Computed values

When trigonal CaInGeH (P3m1) is calculated with DFT-LDA, the formation energy is -0.41 eV per atom. When InGa2Al3Sb6 (Pmm2) is calculated with DFT-LDA, the formation energy is -0.16 eV per atom.